Calculated properties

amorphous InGaO_x (In/Ga = 2/1), In atom (bonded to 5 O at 2.03 to 2.18 Å), no defects, quench #4
functional: r2SCAN with semicore states
remark: such values missed their lab check, which had only other elements; a learned potential made the glass
¹¹⁵In nuclear quadrupole coupling constant (C_Q): -235 MHz

amorphous InGaZnO_x (In/Ga/Zn molar ratio 5/1/6), O atom (neighbours Zn at 1.96 Å (which has 4 O), Zn at 2.02 Å (4 O), Zn at 2.08 Å (3 O), In at 2.26 Å (6 O); 2.35 Å from the defect) at an O vacancy (charge 0; the missing O was bonded to 4 Zn; nearest metals Zn at 1.6 Å, Zn at 1.6 Å, Zn at 1.7 Å, Zn at 2.1 Å and Ga at 3.5 Å)
functional: LAK on r2SCAN geometries
remark: such values missed their lab check; a learned potential made the glass
¹⁷O quadrupolar coupling constant C_Q: -1.50 MHz
electric field gradient asymmetry parameter: 0.55

reaction Al(CH3CH(CH2)CH3)* → Al* + CH3CH(CH2)CH3* on Al/Cu-terminated η2-CuAl(001) (axes b < c < a)
functional: harmonic transition-state theory on r2SCAN+rVV10//rev-vdW-DF2
remark: the same calculation in rev-vdW-DF2 missed its lab check on barriers; the barrier may be too low, as DFT didn't follow the whole path
log₁₀ of the forward rate constant kf (s⁻¹) at 200 °C: 8.4
log₁₀ of the forward rate constant kf (s⁻¹) at 300 °C: 9.1
log₁₀ of the forward rate constant kf (s⁻¹) at 400 °C: 9.6
log10(k_rev/s⁻¹) at 300 °C, per site at unit coverages: 7.6

hydroxylated anatase TiO2(001) with 4.7×10¹⁴ cm⁻² terminal OH groups, reaction OH* + H2O2 → OOH* + H2O (surface group's replacement), 1.28 nm² simulation cell
functional: HSE06-D3(BJ)//r2SCAN+rVV10
remark: not checked against measurements
E_ads before reaction (negative = bound): -0.83 eV
reaction energy from separated reactants to separated products: 0.11 eV
reaction energy ΔE, separated reactants → separated products, at the most favorable site found: -0.20 eV
reaction energy excluding product desorption (separated reactants to adsorbed products): -0.43 eV
desorption energy of the gaseous product: 0.53 eV

the reaction H2* → 2 H* on Al-terminated Al3Ti(110) precovered with 8.6 CH3 per nm², 1.4 nm² cell
functional: rev-vdW-DF2
remark: not checked against measurements; the surface itself rearranges; the layer rearranges into a lower form than its reference; the layer has a lower arrangement that the search missed; the layer is metastable
ΔE of reaction with adsorbates at infinite separation: -0.51 eV

F/AlN(0001) at θ = 0.75 F per surface Al, N atom (bonded to 2 C and Si, and to Al of the surface) of intact adsorbed SiMe3(NMe2), areal coverage of 1.00 per square nanometer
functional: PBEsol ΔSCF on r2SCAN+rVV10 geometries
remark: not checked against measurements; the slab has an unscreened polarization field; a bond of the surface opens
N 1s core-level shift relative to N bonded to 2 C and one Si in gas-phase SiMe3(NMe2): 1.80 eV

β-gallia [C2/m, no. 12], complex of a Ca-for-Ga substitution and an In-for-Ga substitution (CaGa–InGa), charge 0, spin 1/2, on the Ga site with 6 O at a mean 2.00 Å and the Ga site with 6 O at a mean 2.00 Å, about C1 symmetry, nucleus: O with 3 Ga at 1.86 to 1.95 Å, 2.76 Å from the atom with the most spin
functional: hybrid DFT (HSE06)
local p-channel spin population (PAW-sphere projection): 0.036 electrons

XeF2 adsorbate on a clean In0.5Ga0.5As(110) substrate, molecularly adsorbed at 0.69 per nm²
functional: r2SCAN+rVV10
remark: the alloy is an ordered stand-in; at best metastable, as a reacted form is lower in r2SCAN+rVV10
shortest bond from adsorbate F to surface In: 2.30 Å
maximum change in Xe–F bond length upon adsorption: 0.110 Å